Computed values

## PtSSe (Cm), free-standing 2D crystal, 2 layers thick
HISS results
remark: doubtful: this k-mesh is coarse for a metal
E_vac − E_CBM: 4.65 eV

## CaNiCN, (100) film, about 9 Å thick (on the ordered crystal's own axes), with Sr for the outermost Ca
MS-B86bl results
theoretical Eg: 0.00 eV

## GaAl₃N₂P₂ (Cm), (010) surface, 3.5 Å slab
r²SCAN results
VBM depth below vacuum: 5.87 eV

## Pb₃Zn₂S₅ (C2/m), (010) surface, 6.1 Å slab
HSEsol+SOC results
theoretical lowest direct bandgap: 1.187 eV

## La₃Ru₂Sn₇ (P2/m), Pb on the Sn site (site 3 of 4), 1 out of 14
rMS-RPBEl results
density of states N(E) averaged over approximately EF ± 0.4 eV: 0.619 states/eV per atom

## Sc3Ir2Cu (Cmmm)
r²SCAN results
lattice parameter along the a axis: 4.595 Å
lattice constant b: 13.81 Å
c: 3.158 Å
volumetric mass density: 9.661 g cm⁻³
avg. NN distance rNN: 2.783 Å
shortest interatomic distance: 2.779 Å

## Ta₃Mo₈ (C2/m), (001) surface, 11.9 Å slab
HSE06 results
theoretical Eg: 0.00 eV

## CaMg₃ (P6₃/mmc), (101̄1) surface, 11.8 Å slab
optB88-vdW results
remark: doubtful: it includes the strain energy of another functional's geometry
specific surface energy: 0.69 J m-2

## FePt3 (P63/mmc), (10-10) surface, 9.5 Å film
HSE06 results
net magnetic moment μ: 1.29 μB/atom

## WTiSiC3 (P3m1), (11-20) surface, 9.5 Å film
HSE06 results
density of states N(E) averaged over approximately EF ± 0.2 eV: 0.167 states/eV per atom

## VPt₇ (I4/mmm), (100) surface, 3.9 Å slab
PBEsol results
vacuum work function: 5.70 eV

## Ti2Rh4Ni2B (I4/mmm)
PBEsol results
density of states N(E) averaged over approximately EF ± 0.4 eV: 0.548 states/eV per atom